First-principles data

When NbRh in P4/mmm (+1.6% biaxial strain in the (100) plane) is calculated with SCAN, the N(E) within ~0.2 eV of E$_F$ is 0.797 states/eV per atom, the mean carrier speed at the Fermi energy is 6.291 10⁵ m/s, the elastic strain energy is 11.36 meV atom⁻¹ and the mean in-plane stress (negative in compression) is 7.847 GPa.